DFT results

Within DD-PBE0 on HSE06 geometries, the Hg_Ga defect in wurtzite gallium mononitride (P6_3mc, #186) (charge +1, spin 1, about Cs symmetry, nucleus: Ga with 4 N at 1.93 to 1.95 Å, 1.95 Å from the atom with the most spin, mean of 3 alike) (remark: the isotropic part lacks core polarization) is found to have an isotropic hyperfine parameter a(⁶⁹Ga) of -38.9 MHz and an axial hyperfine coupling constant b of ⁶⁹Ga (with A∥ = a + 2b) of 0.66 MHz. N on As's site next to Se on As's site in zinc-blende GaAs (F-43m) (charge 0, spin 1/2, about Cs symmetry, nucleus: Ga with 1 N at 2.06 Å and 3 As at 2.50 to 2.52 Å, 3.36 Å from the atom with the most spin, mean of 2 alike) was studied in HSE (remark: this charge is never the stable one; the cell is far too small for this state; the isotropic part lacks core polarization), where its isotropic hyperfine parameter a(⁶⁹Ga) equals 478 MHz and its axial hyperfine coupling constant b of ⁶⁹Ga (with A∥ = a + 2b) equals 3.71 MHz.